[HSE06 hybrid DFT] β-Si3N4 (No. 176), point defect Fe(i), charge +1, spin 3/2, about S6 symmetry, nucleus: N with 3 Si at 1.75 to 1.76 Å, 2.44 Å from the atom with the most spin, mean of 6 alike: principal ¹⁴N hyperfine value (smallest in size) = 1.77 MHz, principal ¹⁴N hyperfine value (middle in size) = 1.79 MHz, principal ¹⁴N hyperfine value (largest in size) = 3.65 MHz, core-polarization part of the isotropic ¹⁴N hyperfine coupling = -0.22 MHz
[HSE06 hybrid DFT] P on S's site beside a vacancy of S in the same plane in free-standing monolayer 2H-WS2 (remark: such sites, shapes and spins missed their lab check): net spin moment (charge -1) = 0.0 μB, distance from the P atom to its nearest neighbour, W (charge -1) = 2.42 Å, Bader charge of the P atom (charge -1) = -0.57 e